First-principles data

1. A-type Y2O3 [P-3m1]: PBEsol average ε∞ 4.477 [lab value: Y2O3 (Ia-3): electronic permittivity 3.64]
2. matlockite-type BaFI: PBE average ε∞ 3.608, static refractive index n(0) averaged over directions 1.899, birefringence (ne − no) -0.059
3. LaYO3 [P3m1], 1 + 1 superlattice: PBE average ε∞ 4.607
4. Al2PBr [Pmn21]: PBE+D3 average ε∞ 7.338
5. Sr2MgZnF8 [P4/mmm], 1 + 1 superlattice: PBEsol average ε∞ 2.445
6. NaCl: PBEsol average ε∞ 2.566, static refractive index n(0) averaged over directions 1.602, birefringence (ne − no) 0.000 [lab value: electronic permittivity 2.3 (NaCl type), refractive index 1.52 (rock salt, at 2000 nm)]
7. CsNaTe [P4/nmm]: PBE average ε∞ 4.328, static refractive index n(0) averaged over directions 2.080
8. Th2N2BrCl [P21/m], superlattice with a 2 + 2 repeat: PBEsol average ε∞ 6.390, static refractive index n(0) averaged over directions 2.528
9. In2IBr [C2/m], superlattice with a 2 + 2 repeat: PBEsol (remark: doubtful) average ε∞ 9.959, static refractive index n(0) averaged over directions 3.156
10. marcasite-type OsP2: PBEsol (remark: doubtful) average ε∞ 17.91, static refractive index n(0) averaged over directions 4.233
11. TiPtSi [F-43m]: LDA average ε∞ 18.13, static refractive index n(0) averaged over directions 4.258, birefringence (ne − no) 0.000
12. rutile TiO2: PBEsol average ε∞ 7.958, static refractive index n(0) averaged over directions 2.821 [lab value: electronic permittivity 7.37 (rutile, weighted mean over directions), refractive index 2.903 (rutile, at 589 nm, higher of two principal indices)]